formula	space group	system	theory	remark	ideal shear strength (ISS) taken as the first peak in true stress [GPa]
tetragonal NbAl3	I4/mmm, tetragonal	D022 structure, in shear on (110) along [1-11], other stresses relaxed	DFT-PBEsol	the same calculation in r2SCAN missed its lab check	14.9